Calculated properties

According to rev-vdW-DF2, Bi substituting for Te in Hf2ZrSe5Te in P3m1 (1 in 4) (remark: doubtful: it includes the strain energy of another functional's geometry) has a ΔE_sub of 1.46 eV. According to PBE, substitutional Pb on the Al site (Pb_Al) in Al₂CaSi₂ in P3̄m1, #164 (1 of 12 replaced) has a ΔE_sub of 1.49 eV. According to PET-MAD-S 1.6 (machine-learned potential), substitutional Mg on the Ga site (Mg_Ga) in AlGa₂In₅Sb₈ in Amm2, #38 (1 of 4 replaced) has a ΔE_sub of -0.15 eV. At the PBE level, In substituting for Ta (site 1 of 4) in TaSiC2 in P3m1 (1 in 12) (remark: doubtful: it includes the strain energy of another functional's geometry) shows a ΔE_sub of 1.08 eV. At the rev-vdW-DF2 level, substitutional Sn on the Al site (Sn_Al) (next to 9 Al and 3 Mo) in Al₁₀MoNb in R3̄, #148 (1 of 40 replaced) (remark: doubtful: it includes the strain energy of another functional's geometry) shows a ΔE_sub of 0.96 eV. At the PBEsol level, substitutional vanadium on the Nb site in Nb₂TaCN₂ in P6̄m2, #187 (1 of 8 replaced) shows a ΔE_sub of 0.40 eV. At the PBEsol level, substitutional O on the N site (O_N) (site 2 of 3) in TiZrHfN₃ in C2, #5 (1 of 15 replaced) shows a ΔE_sub of -1.53 eV. At the PBEsol level, substitutional Sn on the Al site (Sn_Al) in AlGaIn₂N₄ in P3m1, #156 (1 of 4 replaced) shows a ΔE_sub of 3.18 eV. According to MACE-MPA-0 (machine-learned potential), substitutional vanadium on the Zr site in WZrC₂ in R3̄m, #166 (1 of 7 replaced) has a ΔE_sub of 1.04 eV. At the r2SCAN+SOC level, substitutional Hg on the In site (Hg_In) in InMo₆As in Pm3̄, #200 (1 of 4 replaced) shows a ΔE_sub of 0.61 eV. At the PET-OMat-S (machine-learned potential) level, substitutional Zn on the Al site (Zn_Al) in AlB₂P₃ in P3m1, #156 (1 of 4 replaced) shows a ΔE_sub of 0.35 eV. According to vdW-DF-cx, Bi substituting for S (next to 6 Pb) in Pb2SnS2Te in P3m1 (1 in 8) (remark: doubtful: it includes the strain energy of another functional's geometry) has a ΔE_sub of 2.33 eV. According to PBE, substitutional Sb on the S site (Sb_S) (site 2 of 3) in ordered SnS₁.₅Se₀.₅ in Imm2, #44 (1 of 12 replaced) (remark: doubtful: it includes the strain energy of another functional's geometry) has a ΔE_sub of 1.61 eV. At the PBEsol level, substitutional C on the N site (C_N) in layered hexagonal aluminum nitride in P6₃/mmc, #194 (1 of 24 replaced) shows a ΔE_sub of 4.66 eV. According to PET-OMAD-S+D3(BJ) (machine-learned potential), substitutional Sb on the Se site (Sb_Se) (next to 2 Hf and 1 Zr) in ZrHfS₂Se₂ in Pm, #6 (1 of 8 replaced) has a ΔE_sub of 2.43 eV. According to r2SCAN+rVV10, P substituting for Se (site 1 of 3) in Pb2Sn4S3Se3 in Pm (1 in 6) (remark: doubtful) has a ΔE_sub of 1.17 eV. According to PET-OMat-S (machine-learned potential), substitutional W on the Hf site (W_Hf) (3-fold site) in eta-Hf₃N₂ in R3̄m, #166 (1 of 21 replaced) has a ΔE_sub of 1.66 eV. At the MACE-MPA-0 (machine-learned potential) level, P substituting for C in rock-salt HfC in Fm-3m (1 in 16) shows a ΔE_sub of 0.70 eV. According to PBEsol, substitutional O on the N site (O_N) in GaAl₂BNP₃ in Amm2, #38 (1 of 4 replaced) (remark: doubtful) has a ΔE_sub of -1.85 eV. According to LDA, substitutional S on the I site (S_I) in K₃ClI₂ in P3̄m1, #164 (1 of 8 replaced) (remark: doubtful: it includes the strain energy of another functional's geometry) has a ΔE_sub of 2.88 eV. At the rVV10 level, substitutional As on the Se site (As_Se) (site 3 of 6) in MoWTeSe₃ in P1, #1 (1 of 12 replaced) shows a ΔE_sub of 1.30 eV. According to PBE, substitutional N on the O site (N_O) (next to 1 Al and 2 Nb) in aluminium niobate in Pbcn, #60 (1 of 32 replaced) (remark: doubtful: it includes the strain energy of another functional's geometry) has a ΔE_sub of 4.72 eV. At the PBEsol level, substitutional Ga on the Sn site (Ga_Sn) (site 1 of 5) in tin carbide in P3m1, #156 (1 of 15 replaced) shows a ΔE_sub of 0.27 eV. At the PBE level, substitutional Cd on the Ga site (Cd_Ga) in In₂GaP₂As in P3m1, #156 (1 of 4 replaced) (remark: doubtful: it includes the strain energy of another functional's geometry) shows a ΔE_sub of 1.07 eV.